Computed values

| compound | case | theory | remark | relative energy of substitutional Pd, referenced to the most stable Pd state there [eV] | energy difference between the substitutional Pd–vacancy pair on Cu sites and the most stable state of Pd there [eV] |
|---|---|---|---|---|---|
| Pd diffusion along the coincidence interface of Cu(111) with N-terminated WC-type TaN(0001) | matched at 4:3 surface cells, rotated by 30°, TaN strained by -0.6% and -0.6% | r2SCAN meta-GGA | this method missed its lab check; an idealized interface | 0.00 | 0.40 |